An ordered monolayer of the aminosilane C8H21NSi (O-H* + R-SiMe2(NMe2) → O-SiMe2R* + HNMe2, R = butyl) on α-quartz SiO2(10-10) with 7.6 vicinal silanols per nm² (coverage 2.55 molecules nm⁻², 2 per surface cell) was studied in BEEF-vdW on rev-vdW-DF2 geometries (remark: this kind of calculation missed its lab check; such changes were mostly too negative), where its change in work function on coating (the step in the vacuum level, with no band bending) equals -1.09 eV. An ordered monolayer of the thiol C11H25NS (R-SH → RS* + H*, R = 11-aminoundecyl, H* on a surface anion) on bare wurtzite ZnO(10-10) (2.98 molecules per nm², 1 per cell) was studied in rev-vdW-DF2 (remark: this kind of calculation missed its lab check; such changes were mostly too negative), where its change in work function on coating (the step in the vacuum level, with no band bending) equals -0.91 eV. Within BEEF-vdW on rev-vdW-DF2 geometries, an ordered monolayer of the alcohol C10H5F17O (R-OH → RO* + H*, R = 1H,1H,2H,2H-perfluorodecyl, H* on a surface anion) on bare tetragonal SrTiO3(001), TiO2-ended (coverage 1.65 molecules nm⁻², 1 per surface cell) (remark: this kind of calculation missed its lab check; such changes were mostly too negative) is found to have a change in work function on coating (the step in the vacuum level, with no band bending) of 0.00 eV. Within BEEF-vdW on rev-vdW-DF2 geometries, an ordered monolayer of the amine C10H6F17N (R-NH2 → RNH2*, R = 1H,1H,2H,2H-perfluorodecyl) on bare Al(111) (2.42 molecules per nm², 1 per cell) (remark: this kind of calculation missed its lab check; such changes were mostly too negative; a thicker slab binds a little more weakly) is found to have a change in work function on coating of -1.15 eV. Within BEEF-vdW on rev-vdW-DF2 geometries, an ordered monolayer of the carboxylic acid C7H5F9O2 (R-COOH → RCOO* + H*, R = 1H,1H,2H,2H-perfluorohexyl, H* on a surface anion) on bare rutile TiO2(110) (coverage 2.61 molecules nm⁻², 1 per surface cell) (remark: this kind of calculation missed its lab check; sensitive to the slab's thickness; such changes were mostly too negative) is found to have a change in work function on coating (the step in the vacuum level, with no band bending) of -0.16 eV. An ordered monolayer of the thiol C10H5F17S (R-SH → RS* + ½ H2, R = 1H,1H,2H,2H-perfluorodecyl) on bare Pt(111) (3 molecules per nm², 1 per cell) was studied in r2SCAN+rVV10 on rev-vdW-DF2 geometries (remark: this kind of calculation missed its lab check; such changes were mostly too negative), where its change in work function on coating equals -0.28 eV. An ordered monolayer of the alcohol C12H26O (R-OH → RO* + ½ H2, R = dodecyl) on (110) face of bare tantalum (coverage 4.35 molecules nm⁻², 1 per surface cell) was studied in r2SCAN+rVV10 on rev-vdW-DF2 geometries (remark: this kind of calculation missed its lab check; such changes were mostly too negative), where its change in work function on coating equals -2.46 eV. An ordered monolayer of the phosphonic acid C6H2F5O3P (R-PO(OH)2 → RPO3H* + H*, R = pentafluorophenyl, H* on a surface anion) on bare rutile SnO2(110) (coverage 1.86 molecules nm⁻², 2 per surface cell) was studied in BEEF-vdW on rev-vdW-DF2 geometries (remark: this kind of calculation missed its lab check; sensitive to the slab's thickness; such changes were mostly too negative; protons moved, so the layer isn't quite the equation's product), where its change in work function on coating (the step in the vacuum level, with no band bending) equals 0.06 eV. An ordered monolayer of the carboxylic acid C12H24O2 (R-COOH → RCOO* + H*, R = undecyl, H* on a surface anion) on pristine (0001) face of the α polymorph of Al2O3 (coverage 2.56 molecules nm⁻², 1 per surface cell) was studied in rev-vdW-DF2 (remark: this kind of calculation missed its lab check; such changes were mostly too negative), where its change in work function on coating (the step in the vacuum level, with no band bending) equals -0.89 eV. Within r2SCAN+rVV10 on rev-vdW-DF2 geometries, an ordered monolayer of the thiol C18H38S (R-SH → RS* + ½ H2, R = octadecyl) on unpassivated θ-TaN(0001), Ta-terminated (coverage 4.48 molecules nm⁻², 1 per surface cell) (remark: this kind of calculation missed its lab check; such changes were mostly too negative) is found to have a change in work function on coating of -2.07 eV. Within r2SCAN+rVV10 on rev-vdW-DF2 geometries, an ordered monolayer of the alkyne C12H5F17 (R-C≡CH → RCC* + ½ H2, R = 1H,1H,2H,2H-perfluorodecyl) on (111) face of bare silver (coverage 3.47 molecules nm⁻², 1 per surface cell) (remark: this kind of calculation missed its lab check; such changes were mostly too negative) is found to have a change in work function on coating of 0.43 eV. An ordered monolayer of the phosphonic acid C6H2F5O3P (R-PO(OH)2 → RPO3H* + H*, R = pentafluorophenyl, H* on a surface anion) on clean AlN(10-10) (coverage 2.59 molecules nm⁻², 2 per surface cell) was studied in BEEF-vdW on rev-vdW-DF2 geometries (remark: this kind of calculation missed its lab check; such changes were mostly too negative; protons moved, so the layer isn't quite the equation's product), where its change in work function on coating (the step in the vacuum level, with no band bending) equals 2.35 eV. Within optB88-vdW on rev-vdW-DF2 geometries, an ordered monolayer of the phosphonic acid C6H7O3P (R-PO(OH)2 → RPO3H* + H*, R = phenyl, H* on a surface anion) on bare Ga2O3(010) in its β phase (coverage 4.37 molecules nm⁻², 3 per surface cell) (remark: this kind of calculation missed its lab check; such changes were mostly too negative; protons moved, so the layer isn't quite the equation's product) is found to have a change in work function on coating (the step in the vacuum level, with no band bending) of -1.35 eV. An ordered monolayer of the phosphonic acid C2H7O3P (R-PO(OH)2 → RPO3H* + ½ H2, R = ethyl) on (111) face of bare iridium (coverage 3.93 molecules nm⁻², 1 per surface cell) was studied in BEEF-vdW on rev-vdW-DF2 geometries (remark: this kind of calculation missed its lab check; such changes were mostly too negative), where its change in work function on coating equals -1.87 eV. An ordered monolayer of the sulfonic acid C6H6O3S (R-SO3H → RSO3* + H*, R = phenyl, H* on a surface anion) on bare monoclinic ZrO2(-111) substrate (coverage 2.25 molecules nm⁻², 1 per surface cell) was studied in BEEF-vdW on rev-vdW-DF2 geometries (remark: this kind of calculation missed its lab check; such changes were mostly too negative), where its change in work function on coating (the step in the vacuum level, with no band bending) equals -0.06 eV. An ordered monolayer of the phosphonic acid C10H6F17O3P (R-PO(OH)2 → RPO3H* + H*, R = 1H,1H,2H,2H-perfluorodecyl, H* on a surface anion) on bare rutile GeO2(110) (coverage 2.8 molecules nm⁻², 1 per surface cell) was studied in optB88-vdW on rev-vdW-DF2 geometries (remark: this kind of calculation missed its lab check; sensitive to the slab's thickness; such changes were mostly too negative), where its change in work function on coating (the step in the vacuum level, with no band bending) equals -0.92 eV. An ordered monolayer of C6H6O (R-OH → RO* + ½ H2, R = phenyl) on clean TiN(100) (coverage 4.48 molecules nm⁻², 2 per surface cell) was studied in optB88-vdW on rev-vdW-DF2 geometries (remark: this kind of calculation missed its lab check; such changes were mostly too negative; noisy by about 0.05 eV), where its change in work function on coating equals 0.80 eV. An ordered monolayer of the sulfonic acid C6H6O3S (R-SO3H → RSO3* + ½ H2, R = phenyl) on bare Mo(110) (4.09 molecules per nm², 2 per cell) was studied in optB88-vdW on rev-vdW-DF2 geometries (remark: this kind of calculation missed its lab check; such changes were mostly too negative; noisy by about 0.05 eV), where its change in work function on coating equals -2.77 eV. An ordered monolayer of the carboxylic acid C5H10O2 (R-COOH → RCOO* + ½ H2, R = butyl) on (111) face of bare rhodium (coverage 4.6 molecules nm⁻², 2 per surface cell) was studied in r2SCAN+rVV10 on rev-vdW-DF2 geometries (remark: this kind of calculation missed its lab check; such changes were mostly too negative), where its change in work function on coating equals -1.59 eV. An ordered monolayer of the amine C10H6F17N (R-NH2 → RNH2*, R = 1H,1H,2H,2H-perfluorodecyl) on bare WC(0001), ending in W (coverage 2.28 molecules nm⁻², 1 per surface cell) was studied in BEEF-vdW on rev-vdW-DF2 geometries (remark: this kind of calculation missed its lab check; such changes were mostly too negative), where its change in work function on coating equals -0.86 eV. Within r2SCAN+rVV10 on rev-vdW-DF2 geometries, an ordered monolayer of the amine C8H19N (R-NH2 → RNH2*, R = octyl) on (0001) face of bare titanium (coverage 3.85 molecules nm⁻², 2 per surface cell) (remark: this kind of calculation missed its lab check; r2SCAN+rVV10's magnetism here may be an artefact; such changes were mostly too negative; without spin, though the layer may be magnetic) is found to have a change in work function on coating of -2.63 eV. An ordered monolayer of the sulfonic acid C6H6O3S (R-SO3H → RSO3* + H*, R = phenyl, H* on a surface anion) on bare GaN(10-10) (4.06 molecules per nm², 2 per cell) was studied in BEEF-vdW on rev-vdW-DF2 geometries (remark: this kind of calculation missed its lab check; such changes were mostly too negative), where its change in work function on coating (the step in the vacuum level, with no band bending) equals -1.07 eV. An ordered monolayer of the phosphonic acid C12H27O3P (R-PO(OH)2 → RPO3* + H2, R = dodecyl) on bare Ni(111) (3.85 molecules per nm², 1 per cell) was studied in r2SCAN+rVV10 on rev-vdW-DF2 geometries (remark: this kind of calculation missed its lab check; such changes were mostly too negative), where its change in work function on coating equals -0.34 eV. Within optB88-vdW on rev-vdW-DF2 geometries, an ordered monolayer of the phosphonic acid C6H6F9O3P (R-PO(OH)2 → RPO3H* + ½ H2, R = 1H,1H,2H,2H-perfluorohexyl) on clean RuAl(110) (coverage 2.66 molecules nm⁻², 1 per surface cell) (remark: this kind of calculation missed its lab check; r2SCAN+rVV10's magnetism here may be an artefact; such changes were mostly too negative; noisy by about 0.05 eV) is found to have a change in work function on coating of -0.02 eV. An ordered monolayer of the carboxylic acid C7H5F9O2 (R-COOH → RCOO* + ½ H2, R = 1H,1H,2H,2H-perfluorohexyl) on bare Cu(100) (2.63 molecules per nm², 1 per cell) was studied in r2SCAN+rVV10 on rev-vdW-DF2 geometries (remark: this kind of calculation missed its lab check; such changes were mostly too negative), where its change in work function on coating equals 0.04 eV. Within optB88-vdW on rev-vdW-DF2 geometries, an ordered monolayer of the alkyne C8H6 (R-C≡CH → RCC* + ½ H2, R = phenyl) on clean NiAl(110) (coverage 3.46 molecules nm⁻², 2 per surface cell) (remark: this kind of calculation missed its lab check; such changes were mostly too negative; noisy by about 0.05 eV) is found to have a change in work function on coating of -1.50 eV.